Calculated properties

At the HSE06-D3(BJ)//r2SCAN+rVV10 level, the etch step (*Si)2SiF2 + HF(g) → (*Si)SiF3 + *SiH (HF breaking the Si-Si back bond; once the site has reacted with 1 F2) on Si(111) terminated with one F per outermost Si atom (1.15 nm² surface cell) (remark: r2SCAN+rVV10 missed its lab check on barriers; an adsorbed atom starts beneath the surface; other bonds change too) shows a barrier height for the reverse reaction of 2.21 eV.